Simulation summary

We ran HSE06 on a defect pair of a gallium dopant on a silicon site and interstitial lithium in quartz (silica) [P3221] (remark: Ga_Si–Li_i(-2) can rearrange into a lower defect; the host may rearrange around Ga_Si–Li_i(-2); some electrons of Ga_Si–Li_i(-2) may be the host's own; Ga_Si–Li_i can rearrange into a lower defect; the host may rearrange around Li_i(-1)) and found that its complex binding energy (Fermi level at the conduction band minimum, energy released on pairing) is 0.07 eV.
When La on Hf's site next to Lu on Hf's site in monoclinic HfO2 [P21/c] is calculated with HSE06 (remark: the host may rearrange around La_Hf–Lu_Hf(0)), the complex binding energy (neutral pair from neutral constituents, energy released on pairing) is 0.96 eV.
We ran HSE06 on a defect pair of an aluminum dopant on a zinc site and a lithium dopant on a zinc site in wurtzite zinc oxide (remark: Li_Zn probably holds its hole too weakly here) and found that its complex binding energy (Al(Zn) (q = +1) + Li(Zn) (q = -1) → (Al(Zn)-Li(Zn)) (q = 0), energy released on pairing) is 0.55 eV.
We ran PBE0 on a defect pair of a chlorine dopant on an oxygen site and a niobium dopant on a zirconium site in baddeleyite (zirconia) and found that its complex binding energy (Cl(O) (q = +1) + Nb(Zr) (q = +1) → (Cl(O)-Nb(Zr)) (q = +2), energy released on pairing) is -0.17 eV, its complex binding energy (Cl(O) (q = +1) + Nb(Zr) (q = 0) → (Cl(O)-Nb(Zr)) (q = +1), energy released on pairing) is 0.23 eV, its complex binding energy (Cl(O) (q = +1) + Nb(Zr) (q = -1) → (Cl(O)-Nb(Zr)) (q = 0), energy released on pairing) is 0.73 eV, its complex binding energy (Cl(O) (q = 0) + Nb(Zr) (q = -1) → (Cl(O)-Nb(Zr)) (q = -1), energy released on pairing) is 0.58 eV and its complex binding energy (Cl(O) (q = -1) + Nb(Zr) (q = -1) → (Cl(O)-Nb(Zr)) (q = -2), energy released on pairing) is 0.62 eV.
When a defect pair of a zinc dopant on an aluminum site and an oxygen-site vacancy in α-alumina [R-3c] is calculated with PBE0, the complex binding energy (Zn(Al) (q = 0) + V(O) (q = +2) → (Zn(Al)-V(O)) (q = +2), energy released on pairing) is 0.79 eV, the complex binding energy (Zn(Al) (q = -1) + V(O) (q = +2) → (Zn(Al)-V(O)) (q = +1), energy released on pairing) is 1.57 eV, the complex binding energy (Zn(Al) (q = -1) + V(O) (q = +1) → (Zn(Al)-V(O)) (q = 0), energy released on pairing) is 1.24 eV and the complex binding energy (Zn(Al) (q = -1) + V(O) (q = 0) → (Zn(Al)-V(O)) (q = -1), energy released on pairing) is 1.32 eV.
When a defect pair of a silicon dopant on an indium site and an indium-site vacancy in bixbyite indium oxide [Ia-3] is calculated with PBE0 (remark: the host may rearrange around Si_In–v_In(+3); v_In(+2) can rearrange into a lower defect; the host may rearrange around v_In(+2)), the complex binding energy (Si(In) (q = +1) + V(In) (q = +2) → (Si(In)-V(In)) (q = +3), energy released on pairing) is 0.83 eV.
When a defect pair of a carbon dopant on a gallium site and an iron dopant on a gallium site in alpha-gallium nitride is calculated with r²SCAN, the complex binding energy (C(Ga) (q = +2) + Fe(Ga) (q = 0) → (C(Ga)-Fe(Ga)) (q = +2), energy released on pairing) is 0.51 eV, the complex binding energy (C(Ga) (q = +1) + Fe(Ga) (q = 0) → (C(Ga)-Fe(Ga)) (q = +1), energy released on pairing) is 0.11 eV and the complex binding energy (C(Ga) (q = +1) + Fe(Ga) (q = -1) → (C(Ga)-Fe(Ga)) (q = 0), energy released on pairing) is 0.90 eV.
When a defect pair of interstitial lithium and interstitial oxygen in diamond cubic silicon [Fd-3m] is calculated with HSE06, the complex binding energy (Li(i) (q = +1) + O(i) (q = 0) → (Li(i)-O(i)) (q = +1), energy released on pairing) is 0.40 eV.
We ran r²SCAN on Li on Ga's site next to interstitial Li in β-Ga2O3 [C2/m] and found that its complex binding energy (Li(Ga) (q = 0) + Li(i) (q = +1) → (Li(Ga)-Li(i)) (q = +1), energy released on pairing) is 0.87 eV, its complex binding energy (Li(Ga) (q = -1) + Li(i) (q = +1) → (Li(Ga)-Li(i)) (q = 0), energy released on pairing) is 1.29 eV and its complex binding energy (Li(Ga) (q = -2) + Li(i) (q = +1) → (Li(Ga)-Li(i)) (q = -1), energy released on pairing) is 1.75 eV.
When Al on Zr's site next to Si on Hf's site in HfZrO4 [Pc] (an ordered alloy) is calculated with r²SCAN (remark: some electrons of Al_Zr–Si_Hf(-2) may be the host's own), the complex binding energy (Al(Zr) (q = -1) + Si(Hf) (q = -1) → (Al(Zr)-Si(Hf)) (q = -2), energy released on pairing) is 0.24 eV.
When F on O's site next to Ge on La's site in hexagonal La2O3 [P-3m1] is calculated with r²SCAN, the complex binding energy (F(O) (q = +1) + Ge(La) (q = +1) → (F(O)-Ge(La)) (q = +2), energy released on pairing) is 0.28 eV and the complex binding energy (F(O) (q = +1) + Ge(La) (q = -1) → (F(O)-Ge(La)) (q = 0), energy released on pairing) is 0.36 eV.
We ran PBE0 on a defect pair of an aluminum dopant on a silicon site and a nitrogen-site vacancy in beta-silicon nitride [P63/m] and found that its complex binding energy (Al(Si) (q = -1) + V(N) (q = +3) → (Al(Si)-V(N)) (q = +2), energy released on pairing) is 2.25 eV, its complex binding energy (Al(Si) (q = -1) + V(N) (q = +1) → (Al(Si)-V(N)) (q = 0), energy released on pairing) is 1.46 eV, its complex binding energy (Al(Si) (q = -1) + V(N) (q = 0) → (Al(Si)-V(N)) (q = -1), energy released on pairing) is 0.73 eV and its complex binding energy (Al(Si) (q = -1) + V(N) (q = -1) → (Al(Si)-V(N)) (q = -2), energy released on pairing) is -0.19 eV.